Calculated properties

Formula & Symmetry & System & Functional & Remark & Result \\
\hline
cubic indium(III) oxide & - & Li_In, 6-fold O-coordinated In site, mean distance 2.19 Å, total magnetic moment 1 μB for q = +1 and 0 μB for q = 0 & HISS & the same atoms are lower as another defect; the carrier changes its orbital on the way; the host also self-traps holes; from an extrapolated curve; such barriers missed their lab check, and real ones can be far lower & classical thermal barrier for hole capture from the 1D configuration-coordinate model, starting charge state 0 0.01 eV \\
the gas-phase dissociation Hguan → CH3CHNHC(N(CH3)2)NCH(CH3)2 + CH3 & - & parent molecule: N,N'-diisopropyl-N'',N''-dimethylguanidine & PBE0-D3(BJ)//ωB97X-D3(BJ) & not checked against measurements & ΔE_diss(0 K) 3.33 eV \\
TiN(111), with a full layer of O in the places of the next N, and H on one O in three & - & bis(dimethylamino)dimethylsilane adsorbed, 0.93 nm² cell & transition-state theory on optB88-vdW//r2SCAN+rVV10 & not checked against measurements & kB T² d ln k_des/dT for molecular desorption at 250 °C 1.26 eV; log10 of the molecular desorption rate constant in s⁻¹ at 150 °C 3.8; log10 of the molecular desorption rate constant in s⁻¹ at 250 °C 6.7; log10 of the molecular desorption rate constant in s⁻¹ at 350 °C 8.6; log10 of the molecular desorption rate constant in s⁻¹ at 450 °C 10.0 \\
monoclinic HZO & Pc & Va_O, O site, CN = 2 Hf + 2 Zr, ⟨d⟩ = 2.19 Å, M = 0 μB (q = 0) and 1 μB (q = -1), metastable geometry for q = 0 & DD-r2SCAN & such values missed their lab check & classical (Franck-Condon) emission energy for radiative electron capture at charge 0 0.10 eV; vertical photoionisation energy for electron release from charge state -1 1.75 eV \\
nitrogen segregated at the Ir(111)∥Ti(0001) coincidence interface & - & energetically most stable site, one solute per 1.02 nm², matched 16:13 in surface cells, 13.9° rotated, Ti at 2.7% and 2.7% strain & DFT (r2SCAN) & an idealized interface, with no sites tried inside the Ti; the interface's composition is only metastable; a lower structure may exist & shortest N–Ti interatomic distance involving the solute 1.86 Å; V_Vor(N solute) 10.9 Å3 \\
wurtzite aluminum nitride & P63mc & Va_N, charge -2, spin 1/2, about Cs symmetry, nucleus: N with 4 Al at 1.85 to 2.04 Å, 2.04 Å from the atom with the most spin & hybrid DFT (HSE06) & - & smallest-magnitude principal value of the ¹⁴N hyperfine tensor 13.1 MHz; ¹⁴N A-tensor eigenvalue of intermediate magnitude 14.2 MHz; largest-magnitude principal value of the ¹⁴N hyperfine tensor 16.7 MHz; core spin-polarisation contribution to the ¹⁴N Fermi contact term -1.08 MHz \\
amorphous Ga-Zn-O with Ga:Zn = 2:1 & - & O atom (neighbours Ga at 1.80 Å (which has 3 O), Zn at 1.98 Å (5 O), Zn at 1.98 Å (5 O); 2.04 Å from the defect) at an O vacancy holding one H (charge 0; as H on metal; the missing O was bonded to 2 Ga and 1 Zn; nearest metals Ga at 1.6 Å, Ga at 1.8 Å, Zn at 2.1 Å, Ga at 3.2 Å and Ga at 3.3 Å) & HSE06 on r2SCAN geometries & not checked against measurements; a learned potential made the glass; this form is never the stable one in HSE06 & ¹⁷O isotropic hyperfine coupling constant -24.0 MHz; smallest-magnitude principal value of the ¹⁷O hyperfine tensor -10.5 MHz; intermediate-magnitude principal component of the oxygen-17 hyperfine interaction -10.8 MHz; ¹⁷O hyperfine principal value (largest in magnitude) -50.9 MHz \\
o-phase Hf0.5Zr0.5O2 MIM stack (TiN(111) electrodes, O excess of 5.6 atoms nm⁻²) & - & O atom (bonded to 2 Hf at 2.14 to 2.29 Å and 3 Ti at 2.17 to 2.47 Å; 1.5 Å outside the electrode's outer plane that the polarization points towards) in a stack & DFT (r2SCAN) & one small model of the interface; the oxide has a head-to-head domain wall & ground-state Bader charge of O -1.44 e \\
interstitial O near the interface of amorphous HfO2 on amorphous In3GaZn2O8 & - & 1.8 Å into the amorphous In3GaZn2O8 from interface 1, bonded to 1 Hf + 1 O at charge +2, bonded to 1 Hf + 2 Zn at charge -2, Fermi level at the VBM of amorphous In3GaZn2O8, against O2 molecules & DFT (r2SCAN) & one site in one model; not checked against measurements & formation energy (q = 0) 0.67 eV \\
amorphous SiO2 surface bearing 4.1 OH groups per nm² & - & (cyclopentadienyl)tris(dimethylamido)hafnium adsorbed on a full inhibitor layer of trimethoxy(propyl)silane (bound by Si(nPr)(OMe)3 + H* → SiC5H13O2* + CH4O; 2.8 per nm²), less one molecule per cell,, cell footprint 1.45 nm² & transition-state theory on ωB97M-V//r2SCAN+rVV10 & not checked against measurements; one patch of a glass that a learned potential made; the adsorbed precursor has a lower state, perhaps behind a barrier; the slab has a lower form; with estimated vibrations & kB T² d ln k_des/dT for molecular desorption at 250 °C 0.94 eV; log10 of the molecular desorption rate constant in s⁻¹ at 150 °C 7.9; log10 of the molecular desorption rate constant in s⁻¹ at 250 °C 10.1; log10 of the molecular desorption rate constant in s⁻¹ at 350 °C 11.5 \\
gas-phase reaction WOF4(NMe3) → WOF4 + NMe3 & - & - & a collision-limit estimate on PBE0-D3(BJ) & not checked against measurements & upper-limit estimate of log10(k∞ / s⁻¹) at T = 200 °C 7.0; upper-limit estimate of log10(k∞ / s⁻¹) at T = 300 °C 8.9; upper-limit estimate of log10(k∞ / s⁻¹) at T = 400 °C 10.3 \\
hydroxylated α-Al2O3(0001), with 15.3 bridging OH per nm² & - & band of the Al-O stretch of OH bonded to two Al (mixed with the motion of the slab's own bonds; one mode per cell) at the reacting site after the step O-H* + SiMe2(NMe2)2 → O-SiMe2(NMe2)* + HNMe2, 1.4 nm² cell & DFT-PBEsol & such values missed their lab check in r2SCAN+rVV10; the product may have lower forms; less sure, as it couples to atoms that were held & harmonic frequency ω 640 cm^-1 \\